1. CHCHCCHCHCHCO* → CHCHCCHCHCHC* + O* on Rh(100): r²SCAN+rVV10//rev-vdW-DF2 (remark: the same calculation in rev-vdW-DF2 missed its lab check) activation barrier relative to the adsorbed reactant 1.61 eV
2. surface reaction in which Ir(chd)* splits into Ir(cyclo[CH2CHCHCHCHCH])* and H* on an Ir(100) slab, chd: 1,3-cyclohexadiene: r²SCAN+rVV10//rev-vdW-DF2 (remark: the same calculation in rev-vdW-DF2 missed its lab check) activation barrier relative to the adsorbed reactant 0.36 eV
3. *Mo(NH3)Br → *MoBr + *NH3 on β-Mo2N(001) (Mo/N-terminated): rev-vdW-DF2 (remark: this method missed its lab check) activation barrier relative to the adsorbed reactant 0.61 eV
4. CH3CH(CH2)CH3 ligand dissociation on Al/Ru-terminated RuAl(110) (Al(CH3CH(CH2)CH3)F* → AlF* + CH3CH(CH2)CH3*): rev-vdW-DF2 (remark: this method missed its lab check) activation barrier relative to the adsorbed reactant 0.05 eV
5. CH2CCH2O* → CHCCH2O* + H* on Co(0001): rev-vdW-DF2 (remark: this method missed its lab check) activation barrier relative to the adsorbed reactant 0.25 eV
6. cleavage of adsorbed diethylaluminum cyclopentadienyl into Al(C2H5)(Cp)* and C2H5* on the Al/Ni-terminated (110) surface of NiAl: r²SCAN+rVV10//rev-vdW-DF2 (remark: the same calculation in rev-vdW-DF2 missed its lab check; an adsorbate's ring lies on the surface, and has nearly left its metal) activation barrier relative to the adsorbed reactant 0.59 eV
7. dissociation of adsorbed MoCl5 into adsorbed MoCl4 and adsorbed Cl on the Si-terminated (110) surface of Mo3Si precovered with 7.4 Cl per nm², lateral cell area: 1.35 nm²: rev-vdW-DF2 (remark: this method missed its lab check on clean surfaces' barriers; the layer rearranges into a higher form than its reference, and a lower one may exist) activation barrier relative to the adsorbed reactant 0.74 eV, E_TS − E(gas-phase reactant) -0.13 eV
8. reaction Ru(Me-amd)2(CO)2* → Ru(Me-amd)2(CO)* + CO* on Ru(0001), Me-amd: N,N'-dimethylacetamidinate: RPBE//rev-vdW-DF2 (remark: the barrier may be far too high, as the path may not begin at the reactant's lowest pose) activation barrier relative to the adsorbed reactant 0.36 eV, E_TS − E(gas-phase reactant) -0.43 eV
9. scission of surface-bound CH2CCC into surface-bound CH2C and C2 on the Co/Si termination of CoSi2(110): optB88-vdW//rev-vdW-DF2 (remark: the same calculation in rev-vdW-DF2 missed its lab check; the barrier may be too low, as DFT didn't follow the whole path) activation barrier relative to the adsorbed reactant 1.60 eV
10. SiCl4* ⟶ SiCl3* + Cl* on a 7.6 nm⁻² Si-precovered, Si-terminated IrSi(011) surface (b < a < c), lateral cell area: 1.57 nm²: rev-vdW-DF2 (remark: this method missed its lab check on clean surfaces' barriers; the saddle is mainly another motion than the bond's breaking) activation barrier relative to the adsorbed reactant 0.39 eV, E_TS − E(gas-phase reactant) -0.04 eV
11. surface reaction MoOCl4_ads → MoOCl3_ads + Cl_ads on Mo(321) with 5.4 × 10¹⁴ cm⁻² of preadsorbed Si, lateral cell area: 1.11 nm²: r²SCAN+rVV10//rev-vdW-DF2 (remark: the same calculation in rev-vdW-DF2 missed its lab check on clean surfaces' barriers; it may split as it lands; further bonds break past the saddle) activation barrier relative to the adsorbed reactant 0.15 eV
12. the reaction SiF2I* → SiFI* + F* on Si-terminated Mo5Si3(110): RPBE//rev-vdW-DF2 activation barrier relative to the adsorbed reactant 0.53 eV
13. the reaction CH3CHCH* → CH3CCH* + H* on Al/Cu-terminated θ-CuAl2(101): r²SCAN+rVV10//rev-vdW-DF2 (remark: the same calculation in rev-vdW-DF2 missed its lab check) activation barrier relative to the adsorbed reactant 1.25 eV
14. Si3H8* → SiH3SiH2* + SiH3* on Si-terminated NiSi2(111) with 15.6 preadsorbed Si atoms/nm², lateral cell area: 1.15 nm²: optB88-vdW//rev-vdW-DF2 (remark: the same calculation in rev-vdW-DF2 missed its lab check on clean surfaces' barriers) activation barrier relative to the adsorbed reactant 1.15 eV, E_TS − E(gas-phase reactant) 0.61 eV, E_TS(covered) − E_TS(clean), both relative to the gas phase 0.30 eV
15. dissociation of adsorbed Al(CH3)2Cl into adsorbed Al(CH3)2 and adsorbed Cl on the Al-terminated (110) surface of Al3Ti precovered with 10.0 Cl per nm², lateral cell area: 1.4 nm²: rev-vdW-DF2 (remark: this method missed its lab check on clean surfaces' barriers; the surface itself rearranges; the layer rearranges into a lower form than its reference; an adsorbed state may be short-lived; counts from the reactant's rearranged layer; may include a further rebuilding of the surface; the reactant is unbound in this method, so this means little) activation barrier relative to the adsorbed reactant 0.06 eV
16. Al(CH3)Cl2* → Al(CH3)Cl* + Cl* on the Al-terminated D0₂₃ ZrAl3(110) surface: r²SCAN+rVV10//rev-vdW-DF2 (remark: the same calculation in rev-vdW-DF2 missed its lab check) activation barrier relative to the adsorbed reactant 0.17 eV, E_TS − E(gas-phase reactant) -1.87 eV